Calculated properties

Au_4 on Si(111):CH₃, one CH₃ per outermost Si atom (unreacted adsorbed state) was studied in DFT-PBEsol (remark: the same calculation in r2SCAN+rVV10 missed its lab check; may include a change of the surface itself; the flat form may be barely stable, or a saddle), where its energy of the heaped or upright form less the flat-lying form equals -0.67 eV.
An O atom (bonded to 1 In and 2 Ga; 3.73 Å from the defect) at an O vacancy (charge +2; the missing O was bonded to 1 In and 2 Zn; nearest metals Zn at 1.9 Å, Zn at 2.3 Å, In at 2.4 Å, Zn at 3.3 Å and In at 3.3 Å) in a-InGaZnO₄ obtained at a quenching rate of 270 K ps⁻¹ was studied in LAK on r²SCAN geometries (remark: such values missed their lab check; a learned potential made the glass), where its nuclear quadrupole coupling constant C_Q of ¹⁷O equals 3.22 MHz.
Within transition-state theory on r²SCAN+rVV10, the reaction MoCl5 → MoCl4* + Cl* on amorphous SiO2 with 4.1 OH per nm² (1.45 nm² cell, gas at 10 Pa) (remark: this method missed its lab check on sticking probabilities; one patch of a glass that a learned potential made; the slab has a lower form; with estimated vibrations) is found to have a log10 of the frequency factor for reaction of the adsorbed molecule in s⁻¹ at 250 °C of 13.2 and a common logarithm of the forward reaction rate coefficient (per second, from the adsorbed state) at 250 °C of -15.9.
Within DFT (r2SCAN), substitutional F on the O site in amorphous In-Ga-O (In:Ga = 1:1) (charge -1, as a fluoride ion, with two electrons trapped near it, with F bonded to Ga at 1.95 Å, In at 2.23 Å, Ga at 2.24 Å) (remark: a learned potential made the glass; in a larger cell the conduction band may take its electrons) is found to have a largest harmonic vibrational wavenumber with only the defect atoms free to move of 400 cm^-1 and an atoms-in-molecules (AIM) charge on that fluorine atom of -0.81 e.
A Zn atom (bonded to 5 O at 1.98 to 2.22 Å) in amorphous In-Ga-Zn-O (In:Ga:Zn = 2:1:1) (quenched structure 1, no defects) was studied in HSE06 on r²SCAN geometries (remark: such values missed their lab check; a learned potential made the glass), where its nuclear quadrupole coupling constant C_Q of ⁶⁷Zn equals 18.4 MHz.
HBr adsorbed on fluorinated anatase TiO2(101), with 5.2 terminal F and 5.2 bridging F per nm² (coverage 0.86 per nm², intact) was studied in r²SCAN+rVV10, where its net QTAIM charge of the adsorbate equals 0.03 e and its vacuum energy level shift on adsorption equals 0.05 eV.
Within TASK on r²SCAN geometries, 4H-SiC (P63mc) with In on 2.08% of the Si sites (1.0×10²¹ cm⁻³) (periodic array of neutral dopants, site beside 4 C (hexagonal), at the undoped r2SCAN lattice, site symmetry 3m, no spin-orbit coupling) (remark: the same calculation in HSE06 missed its lab check; another form is close in energy, and other methods may prefer it) is found to have a c-axis optical mass m*_opt (undoped host, rigid bands, same hole concentration) of 0.942 m_0 and a conductivity effective mass perpendicular to c for the undoped host with rigid bands at the same hole concentration of 1.07 m_0.
Within r²SCAN+rVV10, tricarbonyl(trimethylenemethane)ruthenium adsorbed on a full inhibitor layer of bis(dimethylamino)dimethylsilane (bound by SiMe2(NMe2)2 + H* → SiC4H12N* + C2H7N; 1.4 per nm²), less one molecule per cell, on native copper oxide modeled as Cu₂O(100) with 5.6 bridging OH nm⁻² (1.43 nm² periodic slab model) is found to have a d_min(O_molecule–H_surface) of 2.20 angstrom, a h(Ru) of the precursor above the uppermost heavy atom of the unperturbed layer of 0.4 angstrom and an adsorbate net charge from Bader analysis of -0.03 e.
the gas-phase reaction Hf(CH3O)(MeCp)2(CH3) + SiH3NHSiH3 → Hf(N(SiH3)2)(MeCp)2(CH3) + CH3OH (second reactant: a molecular model of an imide bridge; surface modeled: silicon nitride) was studied in PW6B95-D3(BJ)//ωB97X-D3(BJ) (remark: not checked against measurements), where its enthalpy change of the reaction at 298 K equals 32.2 kJ mol⁻¹.
Within ωB97M-V/SMD//B3LYP-D4, the second transition state in the aqueous cleavage of the Si-O bond of Si(OSi(OH)3)F2-OSi(OH)3 (a cluster model of SiO2) by OH⁻ (3 further explicit waters, etchant at 1 mol/L, associative path; at this point: Si-O breaks) is found to have a Wiberg bond order (WBO) of the silicon–oxygen bond to the leaving group of 0.21, an IAO partial charge of the central Si of 2.00 e and an IAO charge on the leaving O of -1.03 e.
A La-on-Y substitution in Al₅Y₃O₁₂ garnet (using elemental reference phases for the atomic chemical potentials) was studied in r²SCAN with HSE06 band edges (remark: not checked against measurements), where its defect formation energy at mid-gap equals 0.96 eV and its defect charge state q (EF at midgap) equals 0.00 e.
a neutral Br atom interacting with a neutral Cd atom in vacuum (lowest-energy electronic state found) was studied in scalar-relativistic r²SCAN, where its ΔE from the lowest to the next-lowest electronic configuration found at R = 0.3 Å equals 0.28 eV, its ΔE from the lowest to the next-lowest electronic configuration found at R = 0.4 Å equals 0.22 eV, its ΔE from the lowest to the next-lowest electronic configuration found at R = 0.45 Å equals 0.01 eV, its ΔE from the lowest to the next-lowest electronic configuration found at R = 0.5 Å equals 0.10 eV and its ΔE from the lowest to the next-lowest electronic configuration found at R = 0.6 Å equals 0.66 eV.